Computed values

DFT (PBEsol) gives Hg2S4Si [I-42m] a lowest optical-branch frequency at the BZ center (negative for an imaginary mode) of 32.32 cm^-1, a mean electronic dielectric constant ε∞ of 7.275 and a directionally averaged long-wavelength refractive index of 2.697.